Simulation summary

rev-vdW-DF2 run on SrAu2Te2 (strontium gold telluride) (space group P-3m1) finished: volume = 29.8 Å³ per atom
WC run on Ti2N2O (space group I4/mmm) finished: volume = 14.1 Å³ per atom
r²SCAN run on Pd-Cu compound PdCu7 (space group Fm-3m) finished: volume = 11.9 Å³ per atom
PBEsol run on W-Pd-Ni compound WPdNi (space group Cmcm) finished: volume = 13.3 Å³ per atom